{"formula": "Mg5Zn", "sg": "P4/mmm, no. 123", "xc": "r²SCAN", "450 nm reflectance [%]": 91, "550 nm reflectance [%]": 91, "633 nm reflectance [%]": 91, "650 nm reflectance [%]": 91}
{"formula": "BaBi4O6Cl2", "sg": "I4/mmm", "xc": "r²SCAN+rVV10", "450 nm reflectance [%]": 20, "550 nm reflectance [%]": 19, "633 nm reflectance [%]": 19, "650 nm reflectance [%]": 19}
{"formula": "La4AuGaO", "sg": "Cmcm, no. 63", "xc": "r²SCAN", "450 nm reflectance [%]": 52, "550 nm reflectance [%]": 50, "633 nm reflectance [%]": 54, "650 nm reflectance [%]": 54}
{"formula": "PaVCo2H6", "sg": "R-3m", "xc": "r²SCAN", "450 nm reflectance [%]": 44, "550 nm reflectance [%]": 47, "633 nm reflectance [%]": 44, "650 nm reflectance [%]": 45}
{"formula": "La2Pt3GeSi4", "sg": "P-4m2", "xc": "r²SCAN", "450 nm reflectance [%]": 47, "550 nm reflectance [%]": 50, "633 nm reflectance [%]": 53, "650 nm reflectance [%]": 53}
{"formula": "BaSr2LaPd", "sg": "P4/mmm, no. 123", "xc": "r²SCAN", "450 nm reflectance [%]": 50, "550 nm reflectance [%]": 55, "633 nm reflectance [%]": 56, "650 nm reflectance [%]": 56}
{"formula": "Y4N3", "sg": "R-3m, no. 166", "xc": "r²SCAN+rVV10", "450 nm reflectance [%]": 11, "550 nm reflectance [%]": 18, "633 nm reflectance [%]": 37, "650 nm reflectance [%]": 40}
{"formula": "Fe6IrGe", "sg": "R-3m", "xc": "r²SCAN", "450 nm reflectance [%]": 50, "550 nm reflectance [%]": 59, "633 nm reflectance [%]": 60, "650 nm reflectance [%]": 60}
{"formula": "Fe6CoAl", "sg": "P4/mmm, no. 123", "xc": "r²SCAN", "450 nm reflectance [%]": 53, "550 nm reflectance [%]": 54, "633 nm reflectance [%]": 56, "650 nm reflectance [%]": 56}
{"formula": "YScAgAu", "sg": "P4mm, no. 99", "xc": "r²SCAN", "450 nm reflectance [%]": 29, "550 nm reflectance [%]": 42, "633 nm reflectance [%]": 53, "650 nm reflectance [%]": 54}
{"formula": "La6Au3N2", "sg": "I4/mmm, no. 139", "xc": "r²SCAN", "450 nm reflectance [%]": 32, "550 nm reflectance [%]": 48, "633 nm reflectance [%]": 53, "650 nm reflectance [%]": 53}
{"formula": "Mn2FeCuN", "sg": "P4/mmm, no. 123", "xc": "r²SCAN", "450 nm reflectance [%]": 40, "550 nm reflectance [%]": 46, "633 nm reflectance [%]": 47, "650 nm reflectance [%]": 48}